{"compound": "gas-phase reaction NH3 + SiCl(OSiH3)3 → HCl + Si(NH2)(OSiH3)3", "system": "second reactant: a molecular model of a chloride; surface modeled: silica", "method": "ωB97X-D3(BJ)", "entropy of reaction at 298 K and 1 bar [J/(mol K)]": -9.9, "reaction zero-point energy change ΔE_ZPE [kJ mol⁻¹]": -7.6}